[optB86b-vdW] GaGeSe (space group R-3m): enthalpy of formation = -0.36 eV/atom
[r2SCAN] rhombohedral Ca2Rh3Si (space group R-3m): mass density = 6.76 g/cc, cohesion energy = 4.93 eV/atom, density of states at the Fermi level = 0.434 per eV per atom
[a calculation of effective masses (r²SCAN on HSE06+D3's structure, without spin-orbit coupling)] rhombohedral C2H (space group R-3m) (remark: or more): largest principal effective mass of holes = 50 mₑ
[r²SCAN+rVV10] trigonal In3AsTe2Br2 (space group P3m1): mass density = 5.03 g/cc, E_compound − E_competing phases = 26 meV per atom, cohesion energy = 2.95 eV/atom